Simulation summary

PBEsol predicts that Ge₃C (space group P3m1) has a D(E) averaged from about 0.2 eV below to about 0.2 eV above EF of 0.151 states/eV per atom.

PBEsol predicts that FeCoTe2 (space group Imm2) (+1.2% biaxial strain in the (001) plane) has a D(E) averaged from about 0.2 eV below to about 0.2 eV above EF of 0.918 states/eV per atom, a degree of spin polarisation around EF of -7.90 %, a maximum atom-resolved spin moment of 1.673 Bohr magnetons, a strain energy of 3.085 meV/atom and an average of the two in-plane principal stresses (tension taken as positive) of 2.325 GPa.

PBEsol gives WTiSSe₃ (space group P3m1) (-1.5% equibiaxial strain in (0001)) a D(E) averaged from about 0.2 eV below to about 0.2 eV above EF of 0.250 states/eV per atom.

PBE predicts that siderite (iron carbonate) (+1.6% equibiaxial strain in (0001)) has a D(E) averaged from about 0.2 eV below to about 0.2 eV above EF of 0.891 states/eV per atom, a degree of spin polarisation around EF of -100 %, a maximum atom-resolved spin moment of 3.653 Bohr magnetons, a strain energy of 3.426 meV/atom and an average of the two in-plane principal stresses (tension taken as positive) of 3.667 GPa. As measured, unstrained FeCO3 (calcite type, R-3c) has an ordered moment of 5 μB (for Fe, neutron diffraction).

PBE gives CoNiCu2 (space group P3m1) (-2% biaxial strain in the (0001) plane) a D(E) averaged from about 0.2 eV below to about 0.2 eV above EF of 0.915 states/eV per atom, an average Fermi velocity of 3.184 10⁵ m/s, a degree of spin polarisation around EF of -64.00 %, a maximum atom-resolved spin moment of 1.635 Bohr magnetons, a strain energy of 11.01 meV/atom and an average of the two in-plane principal stresses (tension taken as positive) of -8.037 GPa.

PBE predicts that TiNb₃Ru₄ (space group Cmmm) has a D(E) averaged from about 0.2 eV below to about 0.2 eV above EF of 1.041 states/eV per atom.

AM05 gives MnCoPd₂ (space group Pmmm) (uniaxial strain ∥ [001]: +1%, transverse dimensions constant) a D(E) averaged from about 0.2 eV below to about 0.2 eV above EF of 0.874 states/eV per atom, an average Fermi velocity of 2.927 10⁵ m/s, a degree of spin polarisation around EF of -60.40 %, a maximum atom-resolved spin moment of 3.576 Bohr magnetons, a strain energy of 1.313 meV/atom and a uniaxial stress (tension positive) of 3.184 GPa.

revPBE predicts that TiMoCN (space group R3m) has a D(E) averaged from about 0.2 eV below to about 0.2 eV above EF of 0.394 states/eV per atom and an average Fermi velocity of 5.205 10⁵ m/s.

r2SCAN predicts that Ba2TiTaO6 (space group P4/mmm) (-2% biaxial strain in the (001) plane) has a D(E) averaged from about 0.2 eV below to about 0.2 eV above EF of 0.213 states/eV per atom.

PBE predicts that α-molybdenum disilicide (space group I4/mmm) (-1% equibiaxial strain in (110)) has a D(E) averaged from about 0.2 eV below to about 0.2 eV above EF of 0.083 states/eV per atom, a strain energy of 4.756 meV/atom and an average of the two in-plane principal stresses (tension taken as positive) of -5.619 GPa.

r2SCAN predicts that CsCl-type PdIn (at p = 6 GPa) has a D(E) averaged from about 0.2 eV below to about 0.2 eV above EF of 0.297 states/eV per atom and an average Fermi velocity of 11.48 10⁵ m/s.

PBEsol gives Pt₂CdCoO₄ (space group P2/m) (remark: doubtful: the average over energy may be far from the value at the Fermi level itself, and can even change the other way) a D(E) averaged from about 0.2 eV below to about 0.2 eV above EF of 0.585 states/eV per atom.

PBE gives Pt₂Ge (space group P6₃/mmc) (at p = 3 GPa) a D(E) averaged from about 0.2 eV below to about 0.2 eV above EF of 0.549 states/eV per atom.

LDA gives VWSi₄ (space group Cmmm) (+1% uniaxial deformation along [100]) a D(E) averaged from about 0.2 eV below to about 0.2 eV above EF of 0.327 states/eV per atom.

PBE predicts that L10 PtPd (space group P4/mmm) (-1.5% biaxial strain in the (001) plane, other dimensions held) has a D(E) averaged from about 0.2 eV below to about 0.2 eV above EF of 1.719 states/eV per atom.

PBEsol gives t-platinum dibismuthide (-1.5% equibiaxial strain in (0001)) a D(E) averaged from about 0.2 eV below to about 0.2 eV above EF of 0.354 states/eV per atom and an average of the two in-plane principal stresses (tension taken as positive) of -1.775 GPa.